Calculated properties

AgBiP2Se6 (R3); DFT-r2SCAN; energy of formation -0.2 eV/atom
zinc-blende MgSe; r2SCAN+rVV10; energy of formation -1.4 eV/atom; vs experimental value: MgSe (rocksalt, Fm-3m): formation enthalpy -272.3 kJ/mol (298 K)
calcium yttrium iron oxide Ca$_2$YFe$_3$O$_9$ (P2$_1$/c); r2SCAN+U; energy of formation -2.4 eV/atom
RhPS (P1); r2SCAN+rVV10; energy of formation -0.9 eV/atom
(NO)(B$_2$F$_7$) (P1); r2SCAN+rVV10; energy of formation -2.4 eV/atom
LiAu2 (R-3m); rev-vdW-DF2; energy of formation -0.3 eV/atom
La$_3$Sm$_9$Sc$_7$Ga$_9$Al$_3$SbO$_{48}$ (R3); DFT-r2SCAN; energy of formation -3.2 eV/atom
La$_5$Rh$_3$ intermetallic (P4/ncc); DFT-r2SCAN; energy of formation -0.7 eV/atom